Computed values

DFT-r2SCAN gives perovskite CaSnO₃ an elongation of the crystal's equilibrium form of 1.03, a Wulff shape flatness of 1.02, a Wulff area fraction of the main facet family of 41 %, a mean specific surface energy of the Wulff polyhedron of 1.46 J/m^2, a formation energy at a particle size of 5 nm of -2.357 eV per atom and a degree of sphericity of the equilibrium crystal habit of 0.944.